DFT results

Nb3MoSe2S6 [Imm2]; rev-vdW-DF2; calculated bandgap energy: 0.00 eV
Zn3Y2 [Immm]; r²SCAN, from the Fermi surface; ⟨ωp⟩: 4.15 eV
Hf2Na6O7 [P-1]; r2SCAN meta-GGA; theoretical density: 5.21 g/cm^3; formation energy with respect to competing phases: 12 meV per atom; cohesive energy Ec: 5.14 eV/atom
TiSc4N5 [I4/m], (310) facet; DFT (PBEsol); work function φ: 2.80 eV
Ni3GeH [Pm-3m]; r²SCAN+rVV10; atomic volume: 9.2 Å³/atom
Tl4GeS4 [Cc]; r²SCAN+rVV10; magnetic moment: 0.00 μB/atom
ZnAg2SiSe2S2 [C2], element: Zn; r²SCAN, harmonic; RMS displacement of Zn along one axis at 298 K (r2SCAN): 0.133 Å
SnSc2Te4 [Pnma], (001) facet; r2SCAN meta-GGA; surface energy: 0.38 J m⁻²
Tl2CuP [R3m]; Eliashberg theory (on r²SCAN's linear response, with PBEsol's spin-orbit correction); electron–phonon coupling constant times mean square phonon energy (r2SCAN, including any spin–orbit correction): 118 meV²; logarithmic average phonon frequency ω_log in r2SCAN, including any spin-orbit correction: 6.8 meV
AlZn2O2N [Cmc21]; r2SCAN meta-GGA; a-axis lattice thermal conductivity at 300 K (r2SCAN, phonon BTE): 23.57 W m⁻¹ K⁻¹; lattice thermal cond. κ_latt ∥ b (T = 300 K, r2SCAN, Boltzmann eq.): 26.60 W m⁻¹ K⁻¹; lattice thermal conductivity along the c axis at 300 K (BTE, r2SCAN): 26.43 W m⁻¹ K⁻¹; phonon mean free path at 50% cumulative lattice thermal conductivity at 300 K (BTE, r2SCAN): 233.9 nm; direction-averaged phonon thermal conductivity of the isotopically pure crystal at 300 K from the Boltzmann transport equation with r2SCAN: 26.85 W m⁻¹ K⁻¹; four-phonon (4ph) share of scattering among the phonons responsible for heat transport at 300 K from the Peierls–Boltzmann equation in r2SCAN: 6.5 %
Cr4GaCuTe8 [F-43m]; r2SCAN meta-GGA; atomic volume: 26.2 Å³/atom
Sr12Mn6O23 [P-1]; r²SCAN+U (remark: the magnetic order is undecided); largest site-resolved magnetic moment: 3.16 μ_B; saturation magnetic polarisation Js: 0.00 T; energy of the lowest non-ferromagnetic order relative to the ferromagnetic state: -17 meV per magnetic atom
Sn2Pd3Sb [Cmcm]; r2SCAN meta-GGA; atomic volume: 20.3 Å³/atom
Al3Tc [Immm]; r²SCAN+rVV10; bulk modulus B0: 155 GPa
NbCsB2O6 [Pmn21]; r2SCAN meta-GGA; magnetic moment: 0.00 μB/atom
V4SnO12 [C2]; r²SCAN+rVV10; atomic volume: 14.4 Å³/atom